Formula & Symmetry & Case & Functional & Remark & Harmonic average of the effective mass of holes over crystal directions [m_e] & measured \\
\hline
Hf2CN4 & P-3m1 & +3% biaxial strain in the (0001) plane & DFT-LDA & doubtful & 1.491 & - \\
rosiaite (PbSb2O6) & - & - & r²SCAN & - & 0.670 & - \\
MgBePb2P4 & I-4, tetragonal & - & GLLB-SC & - & 0.186 & - \\
Zn3InAlS6 & R3, rhombohedral & - & GGA-PBEsol & - & 0.623 & - \\
HfSn2SSe5 & P3m1 & - & rev-vdW-DF2 & - & 0.499 & - \\
moissanite-6H (SiC) & - & shear strain of +3.6% between the [11-20] and [1-100] directions & DFT-LDA & - & 0.691 & SiC (6H, P63mc): hole mass 1 m_e (p-type, Hall measurements) \\
C10H5ClO3 & P-1, triclinic & - & rVV10 & doubtful & 6.397 & - \\
Mo2S2SeTe & - & free-standing 2D crystal, +1.6% equibiaxial in-plane strain & GGA-PBEsol & doubtful & 1.823 & - \\
NaZnAsO4 & I-4, tetragonal & - & MVS & doubtful & 3.118 & - \\
Li3NbS2Se2 & Cmm2, orthorhombic & ε_biax = -0.8% in the (100) plane & r²SCAN & doubtful & 1.858 & - \\
MgCd2Zn2O5 & Cc, monoclinic & - & r²SCAN & doubtful & 0.557 & - \\
SiO2 & P212121, orthorhombic & ε_biax = +2% in the (010) plane & r²SCAN & - & 1.750 & - \\